With r2SCAN meta-GGA, we obtain for an O atom (bonded to 1 In, 1 Ga and 1 Zn; 3.65 Å from the defect) at interstitial H (charge -1; as H on metal; nearest metals Ga at 1.5 Å, Ga at 3.6 Å, Ga at 3.6 Å and Zn at 3.9 Å) in underdense amorphous InGaZnO$_4$ of density 4.75 g/cm³ (remark: not checked against measurements; a learned potential made the glass; usually not the lowest form at this charge; without the cell's charged background, about 0.2 eV higher per unit of positive charge; with the core hole its sign may differ) an initial-state O 1s binding energy relative to the average for oxygen in the defect-free film of -0.55 eV and a ΔE$_B$(O 1s, initial state) with respect to the same site in the defect-free cell of -0.07 eV.